formula; case; theory; shortest S-Mo distance [Å]; Bader charge of the S solute [e]; expansion normal to the boundary, relative to the clean one [Å]
S at the Σ7 (321)[-111] symmetric tilt grain boundary in bcc Mo; interstitial, 2.69 solute atoms per nm²; r²SCAN; 2.35; -1.22; 0.31